Calculated properties

## TaW2Ga in P4/mmm
HSE06 results
formation energy: 0.1 eV/atom

## TiNbCN in Pmm2
AM05 results
remark: doubtful: it includes the strain energy of another functional's geometry
formation energy: -0.7 eV/atom

## LiSrAs in P-6m2
rSCAN results
formation energy: -1.1 eV/atom

## Ga3Al2P3As2 in Imm2
N12 results
formation energy: -0.4 eV/atom

## ScHfSnN in P-6m2
LDA results
remark: doubtful: it includes the strain energy of another functional's geometry
formation energy: -1.5 eV/atom

## Ca2ScRuO6 in Fm-3m
r2SCAN results
remark: not the ground state
formation energy: -2.7 eV/atom

## HgCd4Se5 in I-4
PBEsol results
formation energy: -0.5 eV/atom

## Sc2AgC in R-3m
r2SCAN+SOC results
formation energy: -0.5 eV/atom

## AgIn3 in P4/mmm
PBEsol+D3(BJ) results
remark: doubtful: it includes the strain energy of another functional's geometry
formation energy: 0.0 eV/atom

## Co2Fe in C2/c
PET-OMat-S (machine-learned potential) results
formation energy: 0.0 eV/atom

## NaAlSe2 in P-3m1
RPA@r2SCAN results
formation energy: -1.3 eV/atom

## KLiCdS2 in P3m1
PBEsol results
formation energy: -1.1 eV/atom

## HfNb2TaC4 in Pmmm
PET-MAD-S 1.6 (machine-learned potential) results
formation energy: -0.8 eV/atom

## Hf2Al in P6_3/mmc
SCAN+rVV10 results
formation energy: -0.3 eV/atom

## Sc2C in P-3m1
RPA@r2SCAN results
formation energy: -0.5 eV/atom

## Sn5S2Se2Te in R3m
PET-OMat-S (machine-learned potential) results
formation energy: -0.4 eV/atom